Task: estimate the r²SCAN result for Si on Hf's site next to a vacancy of O in monoclinic HfO2 (P21/c) (charge +2, on the O site with 3 Hf at 2.04 to 2.14 Å and the O site with 4 Hf at 2.14 to 2.25 Å) (remark: such values missed their lab check, which had only other elements; the frozen core may make Hf's shifts 10 to 20% too large).
Answer: initial-state Hf 4f core-level binding energy shift relative to the pristine crystal for an atom 2.3 Å from the defect center 0.58 eV, initial-state Hf 4f core-level binding energy shift relative to the pristine crystal for an atom 2.9 Å from the defect center 0.22 eV, initial-state Hf 4f core-level binding energy shift relative to the pristine crystal for an atom 3.2 Å from the defect center 0.34 eV, initial-state Hf 4f core-level binding energy shift relative to the pristine crystal for an atom 3.4 Å from the defect center 0.71 eV and initial-state Hf 4f core-level binding energy shift relative to the pristine crystal for an atom 4.7 Å from the defect center 0.70 eV